We ran DFT (r2SCAN) on tetragonal GeIn3 (space group I4/mmm, No. 139) and found that its average volume per atom is 24.2 Å3/atom. We ran DFT (LDA) on orthorhombic GePbSi4 (space group Imm2, No. 44) and found that its average volume per atom is 22.6 Å3/atom. We ran DFT (r2SCAN) on monoclinic ordered In0.25Al0.75P0.5Sb0.5 (space group Cm, No. 8) (+2% isotropic strain within the (001) plane) and found that its average volume per atom is 26.5 Å3/atom. When 3R-CCl2Lu2 (pressurized to 3 GPa) is calculated with optB88-vdW, the average volume per atom is 19.1 Å3/atom.